DFT results

With r2SCAN+rVV10, we obtain for HfTe2 (P63mc) a Hf-5d N(E_F) per eV per Hf atom of 0.27, a Te-5s N(E_F) per eV per Te atom of 0.004 and a Te-5p N(E_F) per eV per Te atom of 0.057.

With r²SCAN, we obtain for CrPd2Pt (P4/mmm) a Cr-3d N(E_F) per eV per Cr atom of 1.29, a Pd-4d N(E_F) per eV per Pd atom of 1.04 and a Pt-5d N(E_F) per eV per Pt atom of 1.14.

Calculations on FeIr4Al5 (P4/mmm, No. 123) with r²SCAN yield a Fe-3d N(E_F) per eV per Fe atom of 0.55, an Ir-5d N(E_F) per eV per Ir atom of 0.11 and an Al-3p N(E_F) per eV per Al atom of 0.061.

With r²SCAN, we obtain for NbVAl (Imma) a Nb-4d N(E_F) per eV per Nb atom of 1.00, a V-3d N(E_F) per eV per V atom of 0.81 and an Al-3p N(E_F) per eV per Al atom of 0.15.

With r²SCAN, we obtain for La5In4Ge (P4/mmm) a La-5d N(E_F) per eV per La atom of 0.60, a La-4f N(E_F) per eV per La atom of 0.067, an In-5s N(E_F) per eV per In atom of 0.040, an In-5p N(E_F) per eV per In atom of 0.24, a Ge-4s N(E_F) per eV per Ge atom of 0.041 and a Ge-4p N(E_F) per eV per Ge atom of 0.25.

Calculations on Ti2NiN (Cmcm, No. 63) with r²SCAN yield a Ti-3d N(E_F) per eV per Ti atom of 0.99, a Ni-3d N(E_F) per eV per Ni atom of 0.75 and a N-2p N(E_F) per eV per N atom of 0.091.

Calculations on NiRu3P8 (P2/m) with r²SCAN yield a Ni-3d N(E_F) per eV per Ni atom of 0.55, a Ru-4d N(E_F) per eV per Ru atom of 0.42 and a P-3p N(E_F) per eV per P atom of 0.20.

With r²SCAN, we obtain for URh6In (P4/mmm) a U-6d N(E_F) per eV per U atom of 0.23, a U-5f N(E_F) per eV per U atom of 0.64, a Rh-4d N(E_F) per eV per Rh atom of 0.67, an In-5s N(E_F) per eV per In atom of 0.079 and an In-5p N(E_F) per eV per In atom of 0.17.